Calculated properties

crystal, system, theory, remark, substitution energy [eV]
β-W-type Nb3In, "Hf-for-In substitution (HfIn), sublattice concentration 1/8", mBEEF, doubtful: it includes the strain energy of another functional's geometry, -0.2